Simulation summary

orthorhombic BeRe₂Si₃ in Amm2 by r2SCAN => bulk modulus B 253 GPa
tetragonal LiNb₂Rh₄Sb₃TeV in P4̄2m by r2SCAN => magnetization M 0.08 μB/atom
cubic AlLa₃O in Pm3̄m, (110)-oriented surface by r2SCAN+rVV10 => work function 2.77 eV
rhombohedral B₃F₅₁Fe₁₄ in R3 by r2SCAN+U => maximum atomic magnetic moment μ_max 4.08 μB, μ0M 0.13 T, energy change from FM to the most stable non-FM ordering -127 meV per magnetic atom